With r2SCAN+rVV10, we obtain for MgIn4Bi2 [No. 65] a total DOS at the Fermi energy calculated with SOC of 0.48 per eV per atom.

Calculations on TiNbSnC [No. 186] with r2SCAN yield a total DOS at the Fermi energy calculated with SOC of 0.60 per eV per atom.

With r2SCAN, we obtain for BiSc3N2 [No. 194] a total DOS at the Fermi energy calculated with SOC of 0.40 per eV per atom.

Calculations on Pd2Pt4Sb [P1] with r2SCAN yield a total DOS at the Fermi energy calculated with SOC of 0.68 per eV per atom.

With r2SCAN, we obtain for Ag2HgF5 [No. 15] a total DOS at the Fermi energy calculated with SOC of 0.11 per eV per atom.

With r2SCAN, we obtain for Ta3C2P [No. 194] a total DOS at the Fermi energy calculated with SOC of 0.34 per eV per atom and a spin-orbit-corrected cohesive energy E_coh of 7.60 eV/atom.

With r2SCAN, we obtain for Pd3Ag4Bi [No. 139] a total DOS at the Fermi energy calculated with SOC of 0.37 per eV per atom.

With r2SCAN, we obtain for LaMgPtAu [R3m] a total DOS at the Fermi energy calculated with SOC of 0.38 per eV per atom.